Compound	Space group	Method	DOS within ~0.4 eV of E_F [states/eV per atom]
CGe₅Si₆	P3m1, no. 156	DFT-LDA	0.080